Computed values

* monoclinic Ta2MoSeS5 [Cm]: the Boltzmann equation for a metal (on r2SCAN's electron-phonon coupling, with PBEsol's spin-orbit correction) electron λ_mfp (300 K, r2SCAN, any SOC correction applied) 1.1 nm, phonon-limited electrical resistivity at 300 K (r2SCAN, including any spin-orbit correction) 234.59 micro-ohm cm, r2SCAN resistivity of a square wire of width 8 nm at 300 K, including any spin-orbit correction 168.0 micro-ohm cm, electron Drude lifetime τ_D at T = 300 K from r2SCAN, with spin–orbit correction if any 3.1 fs, resistivity anisotropy ρ_max/ρ_min 96.74, smallest principal value of the phonon-limited resistivity tensor at 300 K 156.49 micro-ohm cm
* high-temperature hexagonal BaAl2O4: HSE06 calculated E_g (direct) 5.81 eV [experiment: BaAl2O4 (P63): band gap = 5.8 eV (approximate)]
* Y5AuTe4 [I4/m], (310) surface: r2SCAN work function 3.17 eV
* monoclinic Ti8O13 [C2/m]: r2SCAN bulk modulus B_0 188 GPa
* orthorhombic MgZnS2 [Pna21]: r2SCANh, of the electrons alone, at long wavelengths optical anisotropy Δn 0.022, refractive index (RI) 2.080
* rhombohedral LiRuO3 [R3c], (11-20) facet: r2SCAN valence band maximum below the vacuum level 6.24 eV
* tetragonal YMn2Pd9 [P4/mmm], (201) facet: r2SCAN surface energy per unit area 1.71 J m⁻²
* tetragonal LaB2C2 [P4/mbm]: r2SCAN magnetic moment 0.00 Bohr magnetons per atom
* weberite-type Na2Te2O7, (010) facet: r2SCAN surface energy per unit area 0.94 J m⁻²
* In2AlSb3 [I-4m2]: r2SCAN+rVV10 modulus of rigidity (G) 25 GPa, modulus of elasticity 65 GPa
* orthorhombic LaIrCu [Imma]: r2SCAN bulk modulus B_0 130 GPa
* Ti5Al2C3 MAX phase, (10-11) facet: r2SCAN surface energy per unit area 2.31 J m⁻²